Calculated properties

Q: What does GGA-PBEsol give for Ge2PbC3 (P3m1) (-2.25% uniaxial strain along [0001])?
A: The volume is 14 Å³ per atom.

Q: What does GGA-PBEsol give for CoAg2Cu (Ama2) (+1% uniaxial strain along [010])?
A: The lattice constant a is 4.308 Å, the lattice constant b is 9.645 Å, the lattice constant c is 5.383 Å, the density is 10.04 g/cm³, the mean distance to the nearest neighbour is 2.557 Å and the shortest distance from Cu to its first shell of neighbours is 2.492 Å.

Q: What does GGA-PBEsol give for SiO2 (P6222) (+2% biaxial strain in the (0001) plane)?
A: The lattice constant a is 5.185 Å, the lattice constant c is 5.427 Å, the density is 2.369 g/cm³, the mean distance to the nearest neighbour is 1.622 Å, the shortest distance from Si to its first shell of neighbours is 1.622 Å and the longest distance from Si to its first shell of neighbours is 1.622 Å.
In the lab, unstrained SiO2 (β-quartz, P6222) shows a = 5.01, c = 5.47 Å and a density of 2.53 g/cm³ (high-temperature phase).

Q: What does HSE03 give for Cr2F5 (C2/c) (spins ferromagnetic)?
A: The calculated band gap is 1.9 eV.

Task: estimate the GGA-PBE result for ordered CdS0.6Se0.4 (Cm) (-1.5% biaxial strain in the (001) plane).
Answer: volume 27 Å³ per atom

Task: estimate the PET-OMat-S (machine-learned potential) result for HfNbN2 (C2/m) (+1.2% uniaxial strain along [100]).
Answer: volume 11 Å³ per atom

Q: What does Stillinger-Weber (force field) give for 15R-ZnS (-2% biaxial strain in the (0001) plane)?
A: The energy relative to the unstrained cell is 6.573 meV/atom and the mean in-plane stress, positive in tension is -3.078 GPa.

Q: What does GGA-PBE give for ordered CGe0.5Si0.5 (R3m)?
A: The energy of formation is 0.1 eV per atom.

Task: estimate the mBJ result for InSi2VO8 (I-4m2).
Answer: hole mass (harmonic mean over directions) 2.539 m_e

Q: What does PBE+D3(BJ) give for HfCl4 (P2/c) (+1.5% biaxial strain in the (001) plane)?
A: The longest distance from Cl to its first shell of neighbours is 2.651 Å and the strain normal to the (001) plane is -0.751 %.

Q: What does PET-OMat-S (machine-learned potential) give for Na2MnCoAs2 (P-4m2)?
A: The energy of formation is -0.4 eV per atom.

Q: What does r²SCAN+D4 give for Li5BiO (F-43m) (at 8 GPa)?
A: The hole mass (harmonic mean over directions) is 0.255 m_e.

Q: What does GGA-PBEsol give for VPt7Si5Ge3 (Pm)?
A: The density is 12.09 g/cm³, the mean distance to the nearest neighbour is 2.449 Å, the lattice constant a is 6.080 Å, the lattice constant b is 3.583 Å, the lattice constant c is 11.19 Å and the β of the conventional cell is 90.34 °.

Q: What does r²SCAN give for YTlOSe (Pmm2) (+1.6% biaxial strain in the (010) plane, other dimensions held)?
A: The calculated smallest direct gap is 1.669 eV.

Task: estimate the r²SCAN result for alpha-Ga4GeO8 (+4.5% shear strain between [010] and [001]).
Answer: mean distance to the nearest neighbour 1.851 Å, shortest distance from O to its first shell of neighbours 1.822 Å and longest distance from O to its first shell of neighbours 2.089 Å

Q: What does GGA-PBEsol give for LuYAl2O6 (P4/mmm) (at 3 GPa)?
A: The volume is 10 Å³ per atom.